{"formula": "SnSeS", "sg": "P21/m", "case": "temperature: 600, doping: 20", "xc": "r2SCAN", "ratio of best-axis to polycrystalline power factor (n-type)": 1.35}